Computed values

Calculations on a (010)-oriented Cu$_2$SnS$_3$ surface in Imm2 (thickness t = 17.1 Å) with DFT-PBEsol yield an E$_{vac}$ − E$_F$ of 4.79 eV.
Calculations on a (11$\bar{2}$0)-oriented Zn$_3$Al surface in R$\bar{3}$m (thickness t = 8.4 Å) with DFT (LDA) yield an E$_{vac}$ − E$_F$ of 4.12 eV.
Calculations on the (110) surface of Hf4MnFe3 in P4/mmm (6.6 Å film) with DFT (r2SCAN) (remark: doubtful) yield an E$_{vac}$ − E$_F$ of 4.45 eV.
Calculations on the (110) surface of Zr3TiRh4 in P4/mmm (11.0 Å film) with r2SCAN+SOC yield an E$_{vac}$ − E$_F$ of 4.00 eV.
With WC, we obtain for a (110)-oriented VMo surface in Pm$\bar{3}$m (thickness t = 12.9 Å) an E$_{vac}$ − E$_F$ of 4.70 eV.
With hybrid DFT (HSE06), we obtain for a (100) film of Pt8Al (about 8 Å thick ({110} on the underlying cubic axes), with Cu for the outermost Pt) an E$_{vac}$ − E$_F$ of 4.38 eV.
With DFT (r2SCAN), we obtain for a (001)-oriented BaNiGa$_2$ surface in Cmcm (thickness t = 3.5 Å) an E$_{vac}$ − E$_F$ of 3.23 eV.
Calculations on a (100)-oriented LaCoGeN surface in P4/nmm (thickness t = 7.6 Å) with hybrid DFT (HSE06) yield an E$_{vac}$ − E$_F$ of 2.81 eV.
Calculations on a (110)-oriented NiAu$_4$Cu$_5$ surface in P4/mmm (thickness t = 6.2 Å) with optPBE-vdW yield an E$_{vac}$ − E$_F$ of 5.14 eV.
With r2SCAN+rVV10, we obtain for the (110) surface of Pd2In in C2/m (14.7 Å film) an E$_{vac}$ − E$_F$ of 4.47 eV.
Calculations on a (100)-oriented YNiGe$_2$ surface in Cmcm (thickness t = 4.0 Å) with r2SCAN+rVV10 yield an E$_{vac}$ − E$_F$ of 4.08 eV.
With hybrid DFT (HSE06), we obtain for a (010) surface slab of ScHf$_5$C$_6$ (approximately 10 Å thick, {110} in cubic notation, with zirconium replacing the outermost hafnium) an E$_{vac}$ − E$_F$ of 3.47 eV.
With DFT-PBEsol, we obtain for a (101)-oriented Ta$_4$MnSi surface in P4/mcc (thickness t = 5.8 Å) an E$_{vac}$ − E$_F$ of 4.31 eV.
Calculations on the (010) surface of HfZr2Rh2NiAl3 in Amm2 (18.2 Å film) with DFT-PBEsol yield an E$_{vac}$ − E$_F$ of 3.89 eV.
With hybrid DFT (HSE06), we obtain for a (10$\bar{1}$0) surface slab of Sr$_3$PdSn$_3$Bi$_2$ (approximately 14 Å thick, indexed in the unit cell of the ordered structure) (remark: doubtful) an E$_{vac}$ − E$_F$ of 2.97 eV.
Calculations on the (100) surface of Nb8Ir in I4/mmm (14.5 Å film) with hybrid DFT (HSE06) yield an E$_{vac}$ − E$_F$ of 3.63 eV.
Calculations on a (10$\bar{1}$0)-oriented Ca$_3$Au$_2$AgIn$_3$ surface in P$\bar{6}$2m (thickness t = 13.7 Å) with r2SCAN+SOC yield an E$_{vac}$ − E$_F$ of 3.16 eV.
With HISS, we obtain for a (110)-oriented ZrAg$_5$ surface in C2/m (thickness t = 11.0 Å) an E$_{vac}$ − E$_F$ of 4.07 eV.
With hybrid DFT (HSE06), we obtain for a (110)-oriented Zr$_8$Sn surface in I4/mmm (thickness t = 13.6 Å) an E$_{vac}$ − E$_F$ of 3.83 eV.
With DFT-PBEsol, we obtain for the (1 0 1) surface plane of Bi2IrSc4 in I4/mcm, No. 140 (12.3 Å thick layer) an E$_{vac}$ − E$_F$ of 3.67 eV.
With r2SCAN+SOC, we obtain for a (100)-oriented Ta$_3$Mo$_5$ surface in I4mm (thickness t = 6.7 Å) an E$_{vac}$ − E$_F$ of 4.68 eV.
Calculations on the (11-20) surface of Ti2WMoC4 in R3m (6.1 Å film) with hybrid DFT (HSE06) yield an E$_{vac}$ − E$_F$ of 4.12 eV.
With DFT-PBEsol, we obtain for a (100)-oriented HfPd$_2$Cu surface in I4/mmm (thickness t = 3.9 Å) an E$_{vac}$ − E$_F$ of 4.39 eV.
Calculations on the (010) surface of Mo6Ag in Fmmm (11.0 Å film) with DFT (r2SCAN) yield an E$_{vac}$ − E$_F$ of 4.54 eV.
With DFT-PBEsol, we obtain for tetragonal Sr2CoWO6 (100) (8.3 Å thick layer) (remark: not the ground state) an E$_{vac}$ − E$_F$ of 4.18 eV.
With hybrid DFT (HSE06), we obtain for a (10$\bar{1}$0)-oriented NbAu$_2$ surface in P6/mmm (thickness t = 16.0 Å) (remark: doubtful) an E$_{vac}$ − E$_F$ of 5.29 eV.
With hybrid DFT (HSE06), we obtain for a (010)-oriented Ti$_6$RuCu$_5$ surface in Cmm2 (thickness t = 6.5 Å) an E$_{vac}$ − E$_F$ of 4.19 eV.
Calculations on the (11-20) surface of NbTi2SiC4 in P3m1 (6.5 Å film) with optB88-vdW yield an E$_{vac}$ − E$_F$ of 3.76 eV.
With DFT-PBEsol, we obtain for a (100)-oriented MoNi$_8$ surface in I4/mmm (thickness t = 3.7 Å) an E$_{vac}$ − E$_F$ of 4.79 eV.
With DFT-PBEsol, we obtain for the (100) surface of TaNb7 in I4/mmm (11.6 Å film) an E$_{vac}$ − E$_F$ of 4.65 eV.
Calculations on a (001)-oriented SrMgZn surface in P4/nmm (thickness t = 8.0 Å) with DFT-PBEsol yield an E$_{vac}$ − E$_F$ of 2.36 eV.
With DFT (LDA), we obtain for a (101)-oriented VCr$_2$Mn$_3$ surface in P4/mmm (thickness t = 8.0 Å) an E$_{vac}$ − E$_F$ of 4.39 eV.